First-principles data

[hybrid DFT (HSE06)] SnGeSi2O8 (P2/m), neutral Si vacancy (V_Si), 48-atom cell: calculated largest Eg near the Fermi energy = 2.516 eV, calculated HOMO-LUMO gap = 1.607 eV, total spin moment per cell = 4 Bohr magnetons, largest on-site spin moment = 0.741 Bohr magnetons